Relaxed structures from a DFT study of an adlayer of atomic I on Al/Cu-terminated θ-CuAl2(101)

They can include metastable forms and reference structures, such as a clean host or a free molecule. Learned potentials proposed many of the starting structures, and made any amorphous part.

A slab (Al48Cu24I7), relaxed in rev-vdW-DF2 with the first 30 atoms held:
79
Lattice="12.0884 0 0 -3.0221 11.6434 0 0 0 22.5" pbc="T T F"
Al 3.979 2.763 6
Al 10.023 2.763 6
Al 0.957 6.644 6
Al 7.001 6.644 6
Al -2.065 10.525 6
Al 3.979 10.525 6
Cu 0 1.254 6.348
Cu 6.044 1.254 6.348
Cu 3.022 5.135 6.348
Cu 9.066 5.135 6.348
Cu 0 9.016 6.348
Cu 6.044 9.016 6.348
Al 0.957 3.626 6.696
Al 7.001 3.626 6.696
Al 3.979 7.507 6.696
Al 10.023 7.507 6.696
Al 0.957 11.388 6.696
Al 7.001 11.388 6.696
Al 2.065 1.235 7.896
Al 8.11 1.235 7.896
Al -0.957 5.116 7.896
Al 5.088 5.116 7.896
Al 2.065 8.997 7.896
Al 8.11 8.997 7.896
Cu 3.022 3.607 8.244
Cu 9.066 3.607 8.244
Cu 0 7.488 8.244
Cu 6.044 7.488 8.244
Cu 3.022 11.369 8.244
Cu 9.066 11.369 8.244
Al 5.048 2.068 8.584
Al 11.112 2.089 8.576
Al 2.047 5.981 8.618
Al 8.088 5.971 8.588
Al -1.007 9.845 8.583
Al 5.072 9.856 8.575
Al 0.932 3.618 9.685
Al 6.974 3.606 9.669
Al 3.994 7.511 9.713
Al 10.008 7.506 9.719
Al 6.996 11.373 9.691
Al 0.944 11.317 9.762
Cu 2.98 2.025 10.145
Cu 9.025 2.047 10.143
Cu -0.068 5.948 10.18
Cu 5.981 5.911 10.15
Cu 2.979 9.802 10.173
Cu 9.001 9.788 10.203
Al 1.029 0.401 10.511
Al 7.045 0.446 10.481
Al 3.966 4.314 10.469
Al 10.037 4.341 10.463
Al 6.915 8.238 10.506
Al 0.894 8.284 10.514
Al 5.091 1.963 11.538
Al 11.148 1.959 11.509
Al 8.048 5.801 11.548
Al 1.979 5.835 11.604
Al -1.049 9.669 11.726
Al 5.006 9.8 11.663
Cu 3.118 0.396 12.024
Cu 9.119 0.449 12.022
Cu -0.018 4.268 12.024
Cu 6.03 4.261 12.021
Cu 2.992 8.122 11.995
Cu 8.964 8.098 12.044
Al 1.681 2.595 12.18
Al 7.721 2.604 12.202
Al 4.566 6.335 12.187
Al 7.63 10.285 12.236
Al -1.436 6.409 12.268
Al 1.609 10.187 12.439
I 3.732 9.588 14.247
I 2.531 1.603 14.439
I -0.115 9.169 14.409
I 8.619 1.598 14.453
I -0.813 5.071 14.469
I 5.423 5.348 14.457
I 8.008 8.988 14.482

A slab (Al48Cu24I7), relaxed in rev-vdW-DF2 with the first 30 atoms held:
79
Lattice="12.0884 0 0 -3.0221 11.6434 0 0 0 22.5" pbc="T T F"
Al 3.979 2.763 6
Al 10.023 2.763 6
Al 0.957 6.644 6
Al 7.001 6.644 6
Al -2.065 10.525 6
Al 3.979 10.525 6
Cu 0 1.254 6.348
Cu 6.044 1.254 6.348
Cu 3.022 5.135 6.348
Cu 9.066 5.135 6.348
Cu 0 9.016 6.348
Cu 6.044 9.016 6.348
Al 0.957 3.626 6.696
Al 7.001 3.626 6.696
Al 3.979 7.507 6.696
Al 10.023 7.507 6.696
Al 0.957 11.388 6.696
Al 7.001 11.388 6.696
Al 2.065 1.235 7.896
Al 8.11 1.235 7.896
Al -0.957 5.116 7.896
Al 5.088 5.116 7.896
Al 2.065 8.997 7.896
Al 8.11 8.997 7.896
Cu 3.022 3.607 8.244
Cu 9.066 3.607 8.244
Cu 0 7.488 8.244
Cu 6.044 7.488 8.244
Cu 3.022 11.369 8.244
Cu 9.066 11.369 8.244
Al 5.081 2.098 8.572
Al 11.063 2.057 8.567
Al 2.019 5.931 8.618
Al 8.134 5.986 8.612
Al 5.04 9.825 8.574
Al -0.969 9.852 8.62
Al 0.9 3.524 9.722
Al 6.997 3.622 9.693
Al 3.946 7.465 9.675
Al 0.961 11.391 9.711
Al 6.938 11.36 9.662
Al 10.045 7.5 9.769
Cu 2.998 2.046 10.12
Cu 6.057 5.943 10.14
Cu 9.019 9.836 10.146
Cu 9.015 2.052 10.211
Cu -0.016 5.926 10.206
Cu 2.977 9.797 10.152
Al 4.067 4.447 10.424
Al 6.978 0.47 10.481
Al 10.091 4.332 10.493
Al 0.969 8.242 10.494
Al 7.057 8.259 10.477
Al 0.932 0.554 10.565
Al 5.085 2.056 11.543
Al 8.186 5.876 11.588
Al 5.083 9.734 11.559
Al -0.974 9.802 11.58
Al 11.036 1.871 11.691
Al 2.1 5.928 11.669
Cu 3.037 0.47 12.029
Cu 0.118 4.275 12.001
Cu 6.086 4.369 12.043
Cu 3.052 8.176 12.033
Cu 9.081 8.213 12.032
Cu 8.951 0.364 12.056
Al 2.334 3.213 12.184
Al 5.04 6.847 12.199
Al 1.657 10.364 12.213
Al 7.867 10.606 12.205
Al 7.718 2.64 12.264
Al -1.201 6.58 12.334
I -0.749 3.041 14.124
I 3.163 1.922 14.357
I 5.638 5.611 14.443
I 2.7 9.437 14.433
I 8.571 9.422 14.429
I 7.927 1.199 14.46
I -0.324 6.887 14.73

A slab (Al48Cu24I8), relaxed in rev-vdW-DF2 with the first 30 atoms held:
80
Lattice="12.0884 0 0 -3.0221 11.6434 0 0 0 22.5" pbc="T T F"
Al 3.979 2.763 6
Al 10.023 2.763 6
Al 0.957 6.644 6
Al 7.001 6.644 6
Al -2.065 10.525 6
Al 3.979 10.525 6
Cu 0 1.254 6.348
Cu 6.044 1.254 6.348
Cu 3.022 5.135 6.348
Cu 9.066 5.135 6.348
Cu 0 9.016 6.348
Cu 6.044 9.016 6.348
Al 0.957 3.626 6.696
Al 7.001 3.626 6.696
Al 3.979 7.507 6.696
Al 10.023 7.507 6.696
Al 0.957 11.388 6.696
Al 7.001 11.388 6.696
Al 2.065 1.235 7.896
Al 8.11 1.235 7.896
Al -0.957 5.116 7.896
Al 5.088 5.116 7.896
Al 2.065 8.997 7.896
Al 8.11 8.997 7.896
Cu 3.022 3.607 8.244
Cu 9.066 3.607 8.244
Cu 0 7.488 8.244
Cu 6.044 7.488 8.244
Cu 3.022 11.369 8.244
Cu 9.066 11.369 8.244
Al 5.025 2.068 8.572
Al 11.123 2.095 8.569
Al 2.101 6.001 8.628
Al 8.047 5.955 8.61
Al -0.942 9.876 8.59
Al 5.044 9.851 8.615
Al 0.922 3.621 9.679
Al 6.939 3.566 9.72
Al 10.005 7.435 9.738
Al 6.989 11.385 9.662
Al 4.019 7.512 9.824
Al 1 11.369 9.822
Cu 9.047 2.07 10.123
Cu 9.051 9.799 10.117
Cu 2.973 2.052 10.198
Cu -0.004 5.959 10.173
Cu 6.001 5.953 10.249
Cu 3.032 9.827 10.308
Al 4.058 4.301 10.44
Al 1.017 8.297 10.386
Al 0.947 0.503 10.465
Al 7.062 0.516 10.529
Al 10.061 4.444 10.452
Al 6.999 8.288 10.528
Al 11.163 2.068 11.53
Al -0.922 9.789 11.475
Al 5.138 1.954 11.59
Al 2.069 5.761 11.57
Al 8.132 5.907 11.64
Al 5.145 9.859 11.692
Cu 9.156 0.49 12.015
Cu 9.168 8.165 12.008
Cu 2.949 0.419 12.056
Cu 6.125 4.235 12.062
Cu -0.024 4.373 12.06
Cu 2.926 8.115 12.125
Al 8.252 3.101 12.227
Al 7.854 10.461 12.169
Al 1.762 2.777 12.267
Al 4.6 6.272 12.351
Al -0.764 7.011 12.362
Al 1.764 10.454 12.448
I 4.971 8.402 14.137
I 0.986 8.367 14.226
I 5.805 0.21 14.413
I 1.923 1.302 14.435
I 9.246 1.82 14.365
I 4.839 4.493 14.384
I -1.118 5.222 14.355
I 8.812 9.414 14.405

A slab (Al48Cu24I8), relaxed in rev-vdW-DF2 with the first 30 atoms held:
80
Lattice="12.0884 0 0 -3.0221 11.6434 0 0 0 22.5" pbc="T T F"
Al 3.979 2.763 6
Al 10.023 2.763 6
Al 0.957 6.644 6
Al 7.001 6.644 6
Al -2.065 10.525 6
Al 3.979 10.525 6
Cu 0 1.254 6.348
Cu 6.044 1.254 6.348
Cu 3.022 5.135 6.348
Cu 9.066 5.135 6.348
Cu 0 9.016 6.348
Cu 6.044 9.016 6.348
Al 0.957 3.626 6.696
Al 7.001 3.626 6.696
Al 3.979 7.507 6.696
Al 10.023 7.507 6.696
Al 0.957 11.388 6.696
Al 7.001 11.388 6.696
Al 2.065 1.235 7.896
Al 8.11 1.235 7.896
Al -0.957 5.116 7.896
Al 5.088 5.116 7.896
Al 2.065 8.997 7.896
Al 8.11 8.997 7.896
Cu 3.022 3.607 8.244
Cu 9.066 3.607 8.244
Cu 0 7.488 8.244
Cu 6.044 7.488 8.244
Cu 3.022 11.369 8.244
Cu 9.066 11.369 8.244
Al 5.123 2.12 8.628
Al 11.069 2.075 8.61
Al 2.079 5.995 8.59
Al 8.065 5.969 8.615
Al 5.026 9.831 8.573
Al -0.966 9.857 8.568
Al 0.939 3.554 9.738
Al 10.011 7.503 9.662
Al 6.94 11.33 9.72
Al 0.921 11.384 9.679
Al 7.041 3.631 9.825
Al 4.022 7.487 9.821
Cu -0.015 5.917 10.117
Cu 9.047 9.831 10.121
Cu 3.018 2.079 10.173
Cu 9.023 2.073 10.249
Cu 2.971 9.813 10.197
Cu 6.054 5.945 10.309
Al 7.081 0.42 10.439
Al 0.995 0.562 10.45
Al 4.039 4.417 10.385
Al 10.019 4.409 10.528
Al 0.946 8.264 10.466
Al 7.064 8.276 10.528
Al 2.1 5.908 11.475
Al -0.927 9.83 11.528
Al 5.091 1.878 11.571
Al 11.153 2.026 11.639
Al 5.138 9.715 11.586
Al 8.166 5.978 11.696
Cu 0.1 4.285 12.008
Cu 9.156 8.252 12.014
Cu 9.146 0.352 12.061
Cu 2.995 0.493 12.06
Cu 5.944 4.233 12.128
Cu 2.95 8.182 12.056
Al -1.211 6.581 12.169
Al 8.253 10.862 12.223
Al 1.753 10.536 12.264
Al 7.622 2.391 12.354
Al 2.257 3.13 12.362
Al 4.789 6.578 12.449
I 7.988 4.526 14.136
I 4.004 4.486 14.224
I 7.869 0.612 14.386
I 1.897 1.339 14.354
I -0.256 5.53 14.405
I 5.807 7.97 14.418
I 1.927 9.07 14.434
I 9.243 9.584 14.362

A slab (Al48Cu24I8), relaxed in rev-vdW-DF2 with the first 30 atoms held:
80
Lattice="12.0884 0 0 -3.0221 11.6434 0 0 0 22.5" pbc="T T F"
Al 3.979 2.763 6
Al 10.023 2.763 6
Al 0.957 6.644 6
Al 7.001 6.644 6
Al -2.065 10.525 6
Al 3.979 10.525 6
Cu 0 1.254 6.348
Cu 6.044 1.254 6.348
Cu 3.022 5.135 6.348
Cu 9.066 5.135 6.348
Cu 0 9.016 6.348
Cu 6.044 9.016 6.348
Al 0.957 3.626 6.696
Al 7.001 3.626 6.696
Al 3.979 7.507 6.696
Al 10.023 7.507 6.696
Al 0.957 11.388 6.696
Al 7.001 11.388 6.696
Al 2.065 1.235 7.896
Al 8.11 1.235 7.896
Al -0.957 5.116 7.896
Al 5.088 5.116 7.896
Al 2.065 8.997 7.896
Al 8.11 8.997 7.896
Cu 3.022 3.607 8.244
Cu 9.066 3.607 8.244
Cu 0 7.488 8.244
Cu 6.044 7.488 8.244
Cu 3.022 11.369 8.244
Cu 9.066 11.369 8.244
Al 5.026 2.069 8.573
Al 11.123 2.095 8.568
Al 2.102 6.002 8.628
Al 8.047 5.956 8.609
Al -0.942 9.876 8.59
Al 5.043 9.85 8.614
Al 0.921 3.622 9.679
Al 6.94 3.567 9.719
Al 10.005 7.435 9.739
Al 6.988 11.384 9.661
Al 4.02 7.513 9.827
Al 1 11.369 9.821
Cu 9.047 2.069 10.121
Cu 9.051 9.798 10.116
Cu 2.972 2.052 10.198
Cu -0.004 5.961 10.173
Cu 6.001 5.954 10.248
Cu 3.031 9.827 10.308
Al 4.058 4.301 10.44
Al 1.017 8.298 10.386
Al 0.947 0.502 10.464
Al 7.063 0.514 10.528
Al 10.061 4.444 10.451
Al 6.996 8.289 10.528
Al 11.161 2.068 11.53
Al -0.922 9.791 11.475
Al 5.137 1.953 11.588
Al 2.068 5.76 11.572
Al 8.131 5.908 11.637
Al 5.142 9.86 11.695
Cu 9.156 0.49 12.013
Cu 9.166 8.166 12.007
Cu 2.95 0.42 12.056
Cu 6.123 4.233 12.06
Cu -0.026 4.375 12.061
Cu 2.925 8.115 12.127
Al 8.25 3.098 12.223
Al 7.853 10.461 12.168
Al 1.754 2.774 12.265
Al 4.599 6.272 12.353
Al -0.764 7.013 12.363
Al 1.766 10.458 12.45
I 4.969 8.41 14.137
I 0.983 8.37 14.226
I 5.809 0.211 14.415
I 1.928 1.309 14.435
I 9.246 1.82 14.362
I 4.845 4.495 14.386
I -1.124 5.223 14.353
I 8.815 9.417 14.403

A slab (Al48Cu24I9), relaxed in rev-vdW-DF2 with the first 30 atoms held:
81
Lattice="12.0884 0 0 -3.0221 11.6434 0 0 0 22.5" pbc="T T F"
Al 3.979 2.763 6
Al 10.023 2.763 6
Al 0.957 6.644 6
Al 7.001 6.644 6
Al -2.065 10.525 6
Al 3.979 10.525 6
Cu 0 1.254 6.348
Cu 6.044 1.254 6.348
Cu 3.022 5.135 6.348
Cu 9.066 5.135 6.348
Cu 0 9.016 6.348
Cu 6.044 9.016 6.348
Al 0.957 3.626 6.696
Al 7.001 3.626 6.696
Al 3.979 7.507 6.696
Al 10.023 7.507 6.696
Al 0.957 11.388 6.696
Al 7.001 11.388 6.696
Al 2.065 1.235 7.896
Al 8.11 1.235 7.896
Al -0.957 5.116 7.896
Al 5.088 5.116 7.896
Al 2.065 8.997 7.896
Al 8.11 8.997 7.896
Cu 3.022 3.607 8.244
Cu 9.066 3.607 8.244
Cu 0 7.488 8.244
Cu 6.044 7.488 8.244
Cu 3.022 11.369 8.244
Cu 9.066 11.369 8.244
Al 11.105 2.101 8.546
Al 5.083 2.106 8.616
Al 2.059 5.986 8.591
Al 8.075 5.982 8.569
Al -0.935 9.888 8.597
Al 5.036 9.85 8.585
Al 6.987 11.37 9.65
Al 7.028 3.661 9.726
Al 10 7.451 9.713
Al 0.94 3.539 9.773
Al 4.022 7.49 9.79
Al 0.997 11.39 9.832
Cu 9.035 2.051 10.129
Cu -0.066 5.938 10.149
Cu 9.038 9.803 10.12
Cu 3.025 2.054 10.262
Cu 6.023 5.961 10.253
Cu 2.987 9.823 10.287
Al 0.964 0.526 10.421
Al 4.068 4.335 10.43
Al 0.971 8.262 10.391
Al 7.014 0.466 10.502
Al 9.961 4.42 10.533
Al 7.031 8.23 10.53
Al 2.03 5.838 11.426
Al 11.164 2.004 11.493
Al -0.981 9.776 11.455
Al 5.126 9.777 11.612
Al 5.102 1.986 11.697
Al 8.148 5.934 11.723
Cu 9.149 0.407 11.987
Cu 0.01 4.3 11.975
Cu 2.977 8.092 12.038
Cu 9.182 8.179 12.012
Cu 2.879 0.427 12.129
Cu 6.093 4.278 12.057
Al 7.745 2.538 12.192
Al 7.814 10.385 12.186
Al 2.102 3.053 12.438
Al -0.9 6.828 12.41
Al 1.504 10.154 12.384
Al 4.476 6.136 12.461
I 5.122 0.38 14.231
I 1.227 1.186 14.206
I 4.69 8.408 14.163
I -0.933 4.902 14.347
I 7.218 5.309 14.297
I 0.718 8.299 14.307
I 8.853 1.549 14.393
I 8.61 9.256 14.439
I 3.376 4.463 14.471

A slab (Al48Cu24I9), relaxed in rev-vdW-DF2 with the first 30 atoms held:
81
Lattice="12.0884 0 0 -3.0221 11.6434 0 0 0 22.5" pbc="T T F"
Al 3.979 2.763 6
Al 10.023 2.763 6
Al 0.957 6.644 6
Al 7.001 6.644 6
Al -2.065 10.525 6
Al 3.979 10.525 6
Cu 0 1.254 6.348
Cu 6.044 1.254 6.348
Cu 3.022 5.135 6.348
Cu 9.066 5.135 6.348
Cu 0 9.016 6.348
Cu 6.044 9.016 6.348
Al 0.957 3.626 6.696
Al 7.001 3.626 6.696
Al 3.979 7.507 6.696
Al 10.023 7.507 6.696
Al 0.957 11.388 6.696
Al 7.001 11.388 6.696
Al 2.065 1.235 7.896
Al 8.11 1.235 7.896
Al -0.957 5.116 7.896
Al 5.088 5.116 7.896
Al 2.065 8.997 7.896
Al 8.11 8.997 7.896
Cu 3.022 3.607 8.244
Cu 9.066 3.607 8.244
Cu 0 7.488 8.244
Cu 6.044 7.488 8.244
Cu 3.022 11.369 8.244
Cu 9.066 11.369 8.244
Al 8.083 5.982 8.547
Al 5.036 2.088 8.585
Al 11.153 2.126 8.596
Al 2.061 5.987 8.617
Al -0.963 9.868 8.59
Al 5.052 9.864 8.569
Al 6.987 3.608 9.651
Al 4.007 7.543 9.727
Al 6.978 11.332 9.713
Al 0.996 3.628 9.832
Al 10.006 7.42 9.773
Al 0.999 11.371 9.789
Cu 9.038 2.04 10.12
Cu 6.013 5.932 10.129
Cu 8.999 9.819 10.148
Cu 2.987 2.061 10.286
Cu 0.003 5.935 10.263
Cu 3 9.843 10.253
Al 0.971 0.5 10.391
Al 10.029 4.408 10.421
Al 1.046 8.215 10.43
Al 7.031 0.467 10.53
Al 3.992 4.346 10.501
Al 6.939 8.302 10.532
Al -0.992 9.719 11.424
Al 11.107 2.014 11.455
Al 8.142 5.887 11.493
Al 5.126 2.014 11.611
Al 2.081 5.866 11.696
Al 5.125 9.815 11.723
Cu 2.977 0.33 12.038
Cu 9.183 0.416 12.013
Cu 6.127 4.288 11.988
Cu 9.075 8.181 11.974
Cu -0.143 4.308 12.13
Cu 3.071 8.158 12.057
Al 7.812 2.621 12.186
Al 4.722 6.417 12.192
Al 1.504 2.391 12.383
Al -0.925 6.933 12.439
Al 8.169 10.711 12.412
Al 1.452 10.016 12.46
I 4.689 0.643 14.161
I 2.098 4.262 14.23
I 10.292 5.065 14.207
I 0.716 0.538 14.308
I 8.133 8.783 14.346
I 4.196 9.191 14.295
I 8.61 1.492 14.439
I 5.828 5.431 14.393
I 0.354 8.344 14.47

A slab (Al48Cu24I9), relaxed in rev-vdW-DF2 with the first 30 atoms held:
81
Lattice="12.0884 0 0 -3.0221 11.6434 0 0 0 22.5" pbc="T T F"
Al 3.979 2.763 6
Al 10.023 2.763 6
Al 0.957 6.644 6
Al 7.001 6.644 6
Al -2.065 10.525 6
Al 3.979 10.525 6
Cu 0 1.254 6.348
Cu 6.044 1.254 6.348
Cu 3.022 5.135 6.348
Cu 9.066 5.135 6.348
Cu 0 9.016 6.348
Cu 6.044 9.016 6.348
Al 0.957 3.626 6.696
Al 7.001 3.626 6.696
Al 3.979 7.507 6.696
Al 10.023 7.507 6.696
Al 0.957 11.388 6.696
Al 7.001 11.388 6.696
Al 2.065 1.235 7.896
Al 8.11 1.235 7.896
Al -0.957 5.116 7.896
Al 5.088 5.116 7.896
Al 2.065 8.997 7.896
Al 8.11 8.997 7.896
Cu 3.022 3.607 8.244
Cu 9.066 3.607 8.244
Cu 0 7.488 8.244
Cu 6.044 7.488 8.244
Cu 3.022 11.369 8.244
Cu 9.066 11.369 8.244
Al 5.061 2.101 8.546
Al 11.128 2.106 8.616
Al 2.031 5.983 8.569
Al 8.104 5.987 8.591
Al -1.009 9.85 8.586
Al 5.11 9.888 8.597
Al 0.942 11.37 9.649
Al 0.984 3.661 9.727
Al 3.957 7.452 9.713
Al 6.985 3.539 9.773
Al 10.066 7.491 9.791
Al 7.041 11.39 9.832
Cu 2.991 2.052 10.129
Cu 5.978 5.937 10.148
Cu 2.994 9.803 10.119
Cu 9.07 2.054 10.261
Cu -0.022 5.962 10.253
Cu 9.032 9.823 10.288
Al 7.009 0.526 10.421
Al 10.112 4.335 10.43
Al 7.016 8.262 10.392
Al 0.971 0.466 10.502
Al 3.917 4.421 10.533
Al 0.987 8.23 10.53
Al 8.074 5.838 11.425
Al 5.12 2.005 11.493
Al 5.064 9.775 11.456
Al -0.916 9.777 11.613
Al 11.148 1.986 11.696
Al 2.103 5.934 11.723
Cu 3.107 0.407 11.987
Cu 6.055 4.299 11.975
Cu 9.02 8.091 12.041
Cu 3.138 8.179 12.013
Cu 8.924 0.427 12.129
Cu 0.048 4.278 12.057
Al 1.701 2.538 12.193
Al 1.776 10.391 12.186
Al 8.148 3.055 12.439
Al 5.145 6.828 12.41
Al 7.549 10.155 12.384
Al -1.57 6.136 12.461
I 11.17 0.381 14.232
I 7.275 1.188 14.208
I -1.349 8.408 14.162
I 5.116 4.902 14.347
I 1.178 5.305 14.295
I 6.766 8.299 14.306
I 2.811 1.548 14.392
I 2.57 9.257 14.438
I 9.425 4.465 14.474

A slab (Al48Cu24I10), relaxed in rev-vdW-DF2 with the first 30 atoms held:
82
Lattice="12.0884 0 0 -3.0221 11.6434 0 0 0 22.5" pbc="T T F"
Al 3.979 2.763 6
Al 10.023 2.763 6
Al 0.957 6.644 6
Al 7.001 6.644 6
Al -2.065 10.525 6
Al 3.979 10.525 6
Cu 0 1.254 6.348
Cu 6.044 1.254 6.348
Cu 3.022 5.135 6.348
Cu 9.066 5.135 6.348
Cu 0 9.016 6.348
Cu 6.044 9.016 6.348
Al 0.957 3.626 6.696
Al 7.001 3.626 6.696
Al 3.979 7.507 6.696
Al 10.023 7.507 6.696
Al 0.957 11.388 6.696
Al 7.001 11.388 6.696
Al 2.065 1.235 7.896
Al 8.11 1.235 7.896
Al -0.957 5.116 7.896
Al 5.088 5.116 7.896
Al 2.065 8.997 7.896
Al 8.11 8.997 7.896
Cu 3.022 3.607 8.244
Cu 9.066 3.607 8.244
Cu 0 7.488 8.244
Cu 6.044 7.488 8.244
Cu 3.022 11.369 8.244
Cu 9.066 11.369 8.244
Al 5.12 2.138 8.591
Al 11.105 2.093 8.609
Al 2.064 5.98 8.552
Al 8.084 5.968 8.604
Al 5.038 9.827 8.555
Al -0.948 9.865 8.557
Al 0.96 3.578 9.75
Al 10.003 7.493 9.661
Al 0.948 11.342 9.743
Al 6.975 11.32 9.707
Al 3.985 7.43 9.79
Al 7.051 3.62 9.856
Cu 0.017 5.906 10.098
Cu 9.085 9.849 10.121
Cu 3 2.092 10.16
Cu 3.001 9.819 10.186
Cu 9.102 2.109 10.267
Cu 6.077 5.965 10.261
Al 7.088 0.465 10.42
Al 4.046 4.444 10.373
Al 0.939 0.65 10.52
Al 1.037 8.248 10.47
Al 7.066 8.313 10.528
Al 10.128 4.363 10.584
Al 5.121 2.021 11.431
Al 2.161 5.907 11.495
Al -0.858 9.817 11.49
Al 8.246 5.982 11.608
Al 5.085 9.69 11.572
Cu 9.194 0.432 11.935
Cu 3.112 0.442 11.973
Cu 0.165 4.339 12.037
Cu 3.072 8.161 12.038
Cu 9.142 8.258 11.989
Cu 5.96 4.346 12.121
Al -0.926 6.916 12.112
Al 11.133 2.111 12.223
Al 8.382 10.888 12.271
Al 7.637 2.329 12.437
Al 2.198 3.001 12.412
Al 2.218 10.907 12.385
Al 5.143 6.892 12.538
I 3.917 4.463 14.036
I 8.032 4.483 14.013
I 5.946 10.581 13.995
I 1.98 9.054 14.297
I 9.515 9.457 14.333
I 2.31 1.093 14.354
I -0.252 5.788 14.351
I 6.188 1.176 14.455
I 10.807 2.06 14.884
I 5.923 7.274 15.048

A slab (Al48Cu24I10), relaxed in rev-vdW-DF2 with the first 30 atoms held:
82
Lattice="12.0884 0 0 -3.0221 11.6434 0 0 0 22.5" pbc="T T F"
Al 3.979 2.763 6
Al 10.023 2.763 6
Al 0.957 6.644 6
Al 7.001 6.644 6
Al -2.065 10.525 6
Al 3.979 10.525 6
Cu 0 1.254 6.348
Cu 6.044 1.254 6.348
Cu 3.022 5.135 6.348
Cu 9.066 5.135 6.348
Cu 0 9.016 6.348
Cu 6.044 9.016 6.348
Al 0.957 3.626 6.696
Al 7.001 3.626 6.696
Al 3.979 7.507 6.696
Al 10.023 7.507 6.696
Al 0.957 11.388 6.696
Al 7.001 11.388 6.696
Al 2.065 1.235 7.896
Al 8.11 1.235 7.896
Al -0.957 5.116 7.896
Al 5.088 5.116 7.896
Al 2.065 8.997 7.896
Al 8.11 8.997 7.896
Cu 3.022 3.607 8.244
Cu 9.066 3.607 8.244
Cu 0 7.488 8.244
Cu 6.044 7.488 8.244
Cu 3.022 11.369 8.244
Cu 9.066 11.369 8.244
Al 8.05 5.963 8.53
Al 5.008 2.091 8.563
Al 11.185 2.127 8.603
Al 2.074 5.994 8.61
Al -0.975 9.871 8.576
Al 5.105 9.893 8.603
Al 7.006 3.542 9.74
Al 10.001 7.384 9.745
Al 4.022 7.537 9.722
Al 0.99 3.642 9.817
Al 0.971 11.401 9.783
Al 7.02 11.401 9.76
Cu 9.073 2.067 10.143
Cu 0.024 5.937 10.24
Cu 6.016 5.884 10.155
Cu 8.984 9.813 10.154
Cu 3.012 9.86 10.217
Cu 2.931 2.08 10.273
Al 0.858 0.512 10.45
Al 10.08 4.377 10.428
Al 1.047 8.251 10.418
Al 6.997 0.56 10.507
Al 3.986 4.355 10.494
Al 6.936 8.217 10.519
Al -0.972 9.726 11.398
Al 8.164 5.826 11.484
Al 5.063 2 11.55
Al 11.058 2.035 11.625
Al 2.091 5.911 11.664
Al 5.049 9.828 11.674
Cu 9.124 8.136 11.931
Cu 2.925 0.329 11.996
Cu 8.961 0.512 12.017
Cu 6.215 4.164 12.02
Cu 3.058 8.194 12.036
Cu -0.115 4.338 12.163
Al 4.717 6.431 12.174
Al 7.658 10.261 12.28
Al 1.517 2.419 12.379
Al -0.807 7.01 12.4
Al 1.58 10.203 12.399
Al 7.503 2.307 13.095
I 10.249 5.159 14.115
I 5.549 0.432 14.2
I 10.322 0.651 14.229
I 1.989 4.505 14.156
I 5.743 5.392 14.322
I 4.41 8.94 14.266
I 1.85 0.667 14.413
I 0.487 8.427 14.406
I 8.38 8.656 14.369
I 7.828 2.814 15.749

A slab (Al48Cu24I12), relaxed in rev-vdW-DF2 with the first 30 atoms held:
84
Lattice="12.0884 0 0 -3.0221 11.6434 0 0 0 22.5" pbc="T T F"
Al 3.979 2.763 6
Al 10.023 2.763 6
Al 0.957 6.644 6
Al 7.001 6.644 6
Al -2.065 10.525 6
Al 3.979 10.525 6
Cu 0 1.254 6.348
Cu 6.044 1.254 6.348
Cu 3.022 5.135 6.348
Cu 9.066 5.135 6.348
Cu 0 9.016 6.348
Cu 6.044 9.016 6.348
Al 0.957 3.626 6.696
Al 7.001 3.626 6.696
Al 3.979 7.507 6.696
Al 10.023 7.507 6.696
Al 0.957 11.388 6.696
Al 7.001 11.388 6.696
Al 2.065 1.235 7.896
Al 8.11 1.235 7.896
Al -0.957 5.116 7.896
Al 5.088 5.116 7.896
Al 2.065 8.997 7.896
Al 8.11 8.997 7.896
Cu 3.022 3.607 8.244
Cu 9.066 3.607 8.244
Cu 0 7.488 8.244
Cu 6.044 7.488 8.244
Cu 3.022 11.369 8.244
Cu 9.066 11.369 8.244
Al 2.05 5.989 8.531
Al 5.06 2.086 8.573
Al 11.146 2.114 8.62
Al 8.13 6.002 8.612
Al -0.951 9.819 8.577
Al 5.046 9.818 8.555
Al 6.957 11.32 9.72
Al 1.011 3.652 9.792
Al 3.965 7.389 9.786
Al 7.015 3.599 9.851
Al 10.066 7.475 9.908
Al 1.029 11.31 9.875
Cu -0.003 5.94 10.105
Cu 3.008 9.812 10.126
Cu 9.1 2.125 10.171
Cu 6.09 5.983 10.21
Cu 9.079 9.807 10.235
Al 1.342 0.25 10.333
Cu 2.98 2.051 10.253
Al 7.046 0.545 10.393
Al 3.965 4.432 10.419
Al 9.943 4.542 10.464
Al 1.044 8.243 10.483
Al 7.064 8.362 10.546
Al 5.146 2.109 11.459
Al 5.031 9.794 11.54
Al 2.042 5.874 11.622
Al -0.913 9.602 11.696
Cu 9.038 0.488 11.891
Cu -0.153 4.33 11.94
Al 8.116 6.046 11.857
Cu 3.097 8.161 11.936
Al 8.4 11.574 12.032
Al 0.937 2.179 12.085
Cu 5.871 4.418 12.07
Cu 3.298 0.41 12.247
Cu 9.093 8.275 12.246
Al 5.253 7.018 12.4
Al 10.258 2.57 12.658
Al 5.315 0.775 13.759
I 7.813 4.086 13.776
I 3.774 4.785 13.755
Al 0.649 10.162 13.785
I 0.058 5.685 14.141
I 4.806 11.455 14.056
I 8.348 10.264 14.238
Al 10.11 7.503 14.326
I 1.98 1.579 14.38
I 2.568 8.511 14.41
I 6.107 7.474 14.788
I 10.525 2.285 15.285
I -0.592 9.535 16
I 5.332 1.729 16.135
I 9.262 6.54 16.567
